Calculated properties

formula & method & remark & thermochemical threshold energy at 0 K [eV] \\
\hline
gas-phase dissociative electron attachment e⁻ + Nb(NtBu)(OH)2 → Nb(OH)2 + NtBu⁻ & ωB97M-V//ωB97X-D3(BJ) & not checked against measurements & 4.81 \\
gas-phase dissociative electron attachment e⁻ + SeMe(CF3) → Se(CF3)⁻ + CH3 & r²SCAN-D4//ωB97X-D3(BJ) & not checked against measurements & -0.25 \\
gas-phase electron-impact dissociative ionization SiF$_3$(NH$_2$) + e⁻ → F⁺ + SiF$_2$(NH$_2$) + 2e⁻ & ωB97M-V//ωB97X-D3(BJ) & not checked against measurements & 24.47 \\
e + RuOF$_3$ → F + RuOF$_2$+ + 2e (dissociative ionization, gas phase) & CCSD(T)//ωB97X-D3(BJ) & not checked against measurements; some of this molecule's thresholds have a large triples correction; a ground state's spin is unsure & 13.67 \\
gas-phase dissociative ionization e⁻ + W(iPr)F5 → WF5 + iPr⁺ + 2 e⁻ & ωB97M-V//ωB97X-D3(BJ) & not checked against measurements & 9.01 \\
SiH$_3$⁻ + Si(SiH$_3$)$_3$ fragmentation channel in DEA to gaseous Si$_5$H$_{12}$ & r²SCAN-D4//ωB97X-D3(BJ) & not checked against measurements & 1.63 \\
gas-phase dissociative ionization e⁻ + GeMe3(SiH3) → GeMe3 + SiH3⁺ + 2 e⁻ & ωB97M-V//ωB97X-D3(BJ) & not checked against measurements & 11.13 \\
reaction Ni(C$_2$H$_4$)(CO)$_3$(g) + e⁻ → Ni(C$_2$H$_4$)(CO)$_2$⁺(g) + CO(g) + 2e⁻ & r²SCAN-D4//ωB97X-D3(BJ) & not checked against measurements; the double hybrid and the other functionals disagree & 9.31 \\
gas-phase ion-pair formation e⁻ + SiH2(NHtBu) → SiH(NHtBu)⁺ + H⁻ + e⁻ & r²SCAN-D4//ωB97X-D3(BJ) & not checked against measurements & 9.33 \\
gas-phase dissociative ionization e⁻ + CdMe → Cd + CH3⁺ + 2 e⁻ & PBE0-D3(BJ)//ωB97X-D3(BJ) & not checked against measurements & 10.45 \\
dissociative electron attachment to gas-phase SnCl$_3$(OCH$_2$CF$_3$) yielding SnCl$_2$(OCH$_2$CF$_3$)⁻ + Cl & ωB97M-V//ωB97X-D3(BJ) & not checked against measurements & -0.64 \\
ion-pair production in the gas phase (e + SnF$_2$ → SnF⁺ + F⁻ + e) & PBE0-D3(BJ)//ωB97X-D3(BJ) & not checked against measurements & 9.16 \\